| Crystal | Functional | Remark | Energy of formation [eV] |
|---|---|---|---|
| V_O3 (threefold site) adjacent to Ta and Sc in HfO2 with Δμ(O) = −1.6 eV | VASP (HSE06 single points, Freysoldt) | Fermi level 2 eV below the conduction edge | 4.40 |
| Ge–V_O pair (threefold O site) in ZrO2 at Δμ(O) = −3.75 eV | VASP (PBEsol, Makov-Payne) | Fermi level 2 eV below the conduction edge | 2.13 |